Simulation summary

ωB97X-D3(BJ) predicts that the gas-phase oxidative-addition reaction [Ir(acac)(CO)2] + SiH2Cl2 → [Ir(SiH2Cl)(acac)Cl(CO)2] (acac: acetylacetonate) has a r(Si···Cl) in the product (cleaved bond) of 3.05 Å, a Mayer bond index for the cleaved Si-Cl bond in the product of 0.11, a r(Ir–Si) for the bond formed in the product of 2.35 Å, a Mayer bond order (MBO) of the newly formed Ir–Si bond in the product of 0.86, a r(Ir–Cl) for the bond formed in the product of 2.34 Å and a Mayer bond order (MBO) of the newly formed Ir–Cl bond in the product of 0.74. DFT (r2SCAN) predicts that an In atom (with a share of the trapped electrons; neighbours O at 2.13, 2.15, 2.24, 2.31 and 2.52 Å; nearest metal In at 2.87 Å; 5.05 Å from the defect) at interstitial H (charge -1; as a hydroxyl; nearest metals Ga at 2.4 Å, Ga at 2.4 Å, Zn at 2.6 Å, Zn at 3.1 Å and Zn at 3.1 Å) in glassy InGaZnO4 (remark: not checked against measurements; a learned potential made the glass; metals trap two of the electrons, and in HSE06 such forms are almost never as stable as charge +1; includes a lasting rearrangement of the glass; without the cell's charged background, about 0.2 eV higher per unit of positive charge; with the core hole its sign may differ) has an initial-state chemical shift of the In 1s binding energy from its mean in the defect-free film of 0.37 eV and an initial-state ΔBE(In 1s) vs. the same atom without the defect of 0.35 eV. HISS + transition-state theory with a kT/h prefactor gives a near-interface As dangling bond back-bonded to one Al, one Ga and one In in Al2O3/As-terminated In0.5Ga0.5As(001) (1.0 Å into the In0.5Ga0.5As from interface 2, the lower As-terminated (001) face of In0.5Ga0.5As against Al2O3, total charge 0, reaction: As-H → bare As + H in a nearby bond) (remark: one path at one site in one model; the bonds that change differ from those named; an end point may not be fully relaxed; more than one step, with one saddle converged; not checked against measurements) a log10 of the ZPE-corrected forward rate constant in s⁻¹ at 125 °C of -3.6 and a log10 of the ZPE-corrected forward rate constant in s⁻¹ at 400 °C of 3.4. DFT (r2SCAN) gives In interstitial in amorphous SiOCN with an H content of 11% (defect charge +3, energetically preferred site of each cell, arithmetic mean over cells) (remark: the glass is a bond-switching model) a QTAIM charge of In of 1.74 e and a net magnetic moment (spin) of 0 Bohr magnetons. r²SCAN+rVV10 gives hydroxylated wurtzite-structure ZnO(0001) with 5.6 bridging OH per nm², following replacement of 5.5 OH per nm² with F (surface unit cell of 1.08 nm²) (remark: from a provisional projection; the polar slab has an unscreened field) a mean ICOHP for F-Zn pairs where the added F binds to 3 Zn of -1.03 eV and an ICOBI_avg (F–Zn) for added F with 3 F–Zn bonds of 0.13. transition-state theory on optB88-vdW//r²SCAN+rVV10 predicts that the reaction Hf(NMe2)4 → C8H23HfN4* + H* (by C-H scission; Hf(NMe2)4 = tetrakis(dimethylamido)hafnium) at a full inhibitor layer of HCOOH (bound by HCOOH → CHO2* + ½ H2; 6.7 per nm²) on Cu(111) (clean surface) (10 Pa gas pressure, 1.48 nm² cell) (remark: not checked against measurements; an unconfirmed saddle; assumes that the H is carried off; the inhibitors move aside, over an unknown barrier; with estimated vibrations) has a log10(r_net / s⁻¹) per site at 150 °C, competing reactions neglected of 0.8, a log10(r_net / s⁻¹) per site at 250 °C, competing reactions neglected of -0.4 and a log10(r_net / s⁻¹) per site at 350 °C, competing reactions neglected of -1.2. PBEsol (partly with r²SCAN force constants) + T-matrix gives oxygen-site arsenic in α-Al2O3 (q = -1) (remark: not checked against measurements; the defect's scattering is probably a little low; a weak resonance can come from the cell's size) a frequency of resonant phonon scattering of 3.2 THz. DFT (r2SCAN) predicts that indium-site gallium paired with the oxygen self-interstitial in bixbyite In2O3 (charge 0, C1 symmetry, local vibrational mode: the only one, mainly a stretch of O-O) has a fractional contribution of the defect's oxygen atom to the kinetic energy of the mode of 0.51, a squared amplitude of the normalized mass-weighted eigenvector on one O atom at a distance of 1.49 Å from the defect O of 0.48 and a vibration angle of the defect's O atom from a ⟨111⟩ direction of 16 °. ωB97M-V/SMD//B3LYP-D4 with no outer waters predicts that the aqueous species MoOF(OH)3⁻ (distorted square pyramidal, doublet) has a Wiberg bond index (WBI) between Mo and F of 0.50, a Wiberg index of the molybdenum–oxo bond of 1.75, a Mo–OH Wiberg bond index (min) of 0.67 and a largest Wiberg index between molybdenum and any coordinated OH⁻ of 0.69. B3LYP-D4/C-PCM predicts that the TS2 structure for aqueous-phase Ge–Si scission of Ge(SiH3)(OH)2-SiH3 (a molecular model of SiGe) by the HF2⁻ anion (2 further explicit waters, etchant at 1 mol/L, associative path; at this point: Ge-Si breaks and 2 H transfers) has a Ge–Si distance to the leaving group of 3.513 Å and an imaginary frequency magnitude of 61 cm^-1. rev-vdW-DF2 predicts that orthorhombic ScSi (130) in #63 (outer planes as cut: Sc/Sc/Si/Si at depths of 0.0/0.4/0.8/2.1 Å, axes: 4.0 × 9.9 × 3.7 Å) (remark: not checked against measurements) has a surface energy γ (at mid-range chemical potentials) of 2.10 J/m2, a surface energy γ (Si-poor limit) of 1.79 J/m2 and a surface energy γ (Si-rich limit) of 2.41 J/m2. DFT-LDA gives the noncentrosymmetric orthorhombic Pca2₁ polymorph of ZrO2 ((001) film, equibiaxial strain +3%, lowest known unconstrained path from this search for polarization switching in 32 f.u.) (remark: not checked against measurements; the path passes a structure below both polar states; its saddle is one of uniform reversal) a barrier height for polarization switching of 20.8 meV per formula unit. hybrid DFT (HSE06) gives NaTl-type LiAl (remark: not checked against measurements) an A_FS (sum of spin-up and spin-down) of 5.92 Å⁻², a Fermi velocity averaged over the Fermi surface of 5.55 ×10⁵ m/s and an electronic density of states at the Fermi energy, N(E_F) of 0.144 states/(eV atom). BEEF-vdW on rev-vdW-DF2 geometries predicts that an ordered monolayer of the carboxylic acid C7H6O2 (R-COOH → RCOO* + ½ H2, R = phenyl) on adsorbate-free Mo(110) surface (coverage 3.58 molecules nm⁻², 1 per surface cell) (remark: this kind of calculation missed its lab check; such changes were mostly too negative; a carboxylate has bent over, and binds through its carbon too) has a ΔΦ of -0.64 eV. rev-vdW-DF2 predicts that MoO(OH)N adsorbed on Mo/N-terminated β-Mo2N(001) has a Bader charge on the adsorbate (net) of -1.09 e, a ΔΦ_ads at an area of 1.08 nm² per adsorbate of 0.44 eV and a highest unscaled harmonic adsorbate frequency ω_max of 3691 cm^-1. rev-vdW-DF2//r²SCAN+rVV10 gives the reaction Ru(tmm)(CO)3 → C7H5O3Ru* + H* (by C-H scission; Ru(tmm)(CO)3 = tricarbonyl(trimethylenemethane)ruthenium) at a full inhibitor layer of bis(dimethylamino)dimethylsilane (bound by SiMe2(NMe2)2 → SiC6H17N2* + ½ H2; 1.9 per nm²) on Ru(0001) (clean surface) (1.57 nm² surface unit cell) (remark: not checked against measurements; the inhibitors move aside, over an unknown barrier) an E(adsorbed products) − E(separated reactants) of 0.03 eV. r²SCAN+rVV10 predicts that lone gallium adatom on suspended monolayer 1H-MoS2 with one Mo vacancy and its entire first S coordination shell of six atoms also vacant (remark: this method missed its lab check; the empty opening is metastable) has an E_sheet + E_free atom − E_sheet+atom at the most stable site of 6.25 eV, a ΔE at the most stable site vs. bulk Ga of -3.22 eV and a most favorable site energy, adatom on the perfect sheet as reference of -4.84 eV. PBE0-D3(BJ) gives the gas-phase reaction AlMeCl2(NH3) → AlMeCl2 + NH3 an Al-N internuclear distance to the outgoing ligand in the undissociated reactant of 2.021 Å, a total Wiberg-Mayer bond order to the leaving ligand of 0.40, a relaxed force constant of the bond that breaks of 128 N/m, a q_Bader(LG), reactant (LG = leaving group) of 0.03 e and an electronic dissociation energy to frozen fragments of 169 kJ/mol. r²SCAN+rVV10 with HSE06 band edges gives gallium-site zirconium in GaSb (remark: an unsure finite-size correction; this method missed its lab check on levels) a ZPL of the conduction-band-to-defect transition (initial charge state +1) of 0.49 eV, a d_FC (electron capture, initial charge state +1) of 0.06 eV and a PL FWHM (300 K, electron capture, initial charge +1) of 0.13 eV. DD-PBE0 on HSE06 geometries gives lanthanum-site aluminum in hexagonal La2O3 (charge -1, spin 1/2, about Cs symmetry, nucleus: La with 7 O at 2.34 to 2.88 Å, 3.74 Å from the atom with the most spin) (remark: hardly checked against measurements for such a metal; the cell is far too small for this state; the orbital term is left out, and may be large; the isotropic part lacks core polarization) a ¹³⁹La Fermi contact hyperfine coupling of 31.0 MHz and an axial component T of the ¹³⁹La A-tensor (A∥ = a_iso + 2T) of 5.58 MHz. TASK on r²SCAN geometries gives P63mc 4H-SiC with 2.78% Sb occupancy of the Si sublattice (1.3×10²¹ cm⁻³) (uncharged dopants in a regular array, each on a quasi-cubic site next to 4 carbon atoms, r2SCAN lattice as before doping, 3m symmetry at the dopant, SOC ignored) (remark: not checked against measurements; another form is close in energy, and other methods may prefer it) an electron–dopant scattering potential (rms matrix element × cell volume) for states 0.79 Å⁻¹ apart and 0.40 eV from the band edge of 12 eV Å³. ωB97M-V//r²SCAN+rVV10 predicts that the reaction Ti* + HCOOH(g) → Ti(HCOO)* + H* (on O) at a top Ti atom (originally bonded to 5 O) on bare anatase TiO2(101) (surface unit cell of 1.55 nm²) (remark: not checked against measurements) has a reaction energy of the ligand's uptake of -1.35 eV. ωB97M-V/SMD//B3LYP-D4 gives the aqueous Si-Si cleavage reaction between HF and the SiH2(OH)-SiH3 cluster model of silicon (explicit solvation by 3 further H2O, 1 mol dm⁻³ etchant, by an associative mechanism) (remark: this method missed its lab check) an electronic energy of the reactant complex relative to the isolated reactants of -28.6 kJ/mol, an electronic energy of TS1 (Si–F bond formation and 2 H transfers) relative to the separated reactants of 0.6 kJ/mol, an electronic energy of INT1 (adduct) relative to the isolated reactants of -3.3 kJ/mol, an E_el(TS2, Si–Si breaking) − E_el(separated reactants) of 35.0 kJ/mol, an electronic energy of the second intermediate (bond cleaved, new group on the central atom) relative to the separated reactants of 25.1 kJ/mol and a ΔE‡ of TS3 for 3 H transfers, measured from the separated reactants of 29.4 kJ/mol. DFT (r2SCAN) gives Sn dissolved interstitially in amorphous silicon nitride SiN:H with 20% H (q = +3 e, Fermi level in mid-gap, arithmetic mean over the global-minimum sites of the cells) (remark: not checked against measurements; the glass is a bond-switching model; charge or spin leaves the guest in some cells; the guest binds to a flaw of the glass in some cells) an E_sol vs. bulk Sn of 5.61 eV and a solution energy referenced to the isolated Sn atom of 2.49 eV.